Computed values

r2SCAN+rVV10 predicts that a substrate-free Hf0.5Zr0.5O2 film 6 cation layers thick, cut parallel to the (001) plane of the antipolar Pbca crystal (10.0 x 5.2 x 5.1 Å reference cell for hkl, interleaved Hf and Zr planes, top and bottom surfaces each with 2 HF adsorbed per 53 Å² cell) (remark: not checked against measurements) has a surface energy per unit area (mean of both faces, relative to the crystal and free HF at 0 K) of 0.31 J/m², an energy with respect to the bulk monoclinic (P21/c) phase and isolated HF at 0 K of 106.4 meV per cation and a bulk energy difference ΔE, parent phase minus monoclinic (P21/c) phase of 22.0 meV per cation.